1. HfSiC2 in No. 160, P-on-C substitution (next to 1 Hf and 3 Si), 1 out of 14: DFT (PBE) calculated widest DOS gap near the Fermi level E_F 1.023 eV, calculated E_gap (HOMO-LUMO) 0.000 eV
2. SnPt3S4Se4 in P2/m: HSEsol calculated widest DOS gap near the Fermi level E_F 0.622 eV, calculated E_gap (HOMO-LUMO) 0.622 eV
3. LaZnPO in No. 129, Al-on-Zn substitution, at a (001) biaxial strain of -2.4% (ordered structure's axes), site fraction 1/8: PW91 calculated widest DOS gap near the Fermi level E_F 0.838 eV, calculated E_gap (HOMO-LUMO) 0.000 eV [experimental value: undoped LaZnPO (P4/nmm): band gap = 1.5 eV (approximate)]
4. BaPbAl4Te8 in P422, neutral Al vacancy (site 1 of 2), 28-atom cell: hybrid DFT (HSE06) calculated widest DOS gap near the Fermi level E_F 1.833 eV, calculated E_gap (HOMO-LUMO) 0.066 eV, total spin moment per cell 1 Bohr magnetons, maximum local spin moment 0.079 Bohr magnetons